DFT results

Crystal; Case; Method; Remark; Mean length of the stretching bonds [Å]
α-cristobalite SiO2(101) with 4.9 single silanols per nm²; "band of the Si-O stretch of OH bonded to Si (mixed with the bend of OH bonded to Si; motion of the slab's own bonds; 6 modes per cell) at the reacting site before the step La-O-H* + HfCl4 → La-O-HfCl3* + HCl (earlier: LaCp3 binds at O-H and loses Cp as CpH, then H2O replaces the grafted group's Cp with OH, releasing CpH (twice)), 1.6 nm² cell"; rev-vdW-DF2; other bonds also changed, which the equation doesn't show; 1.650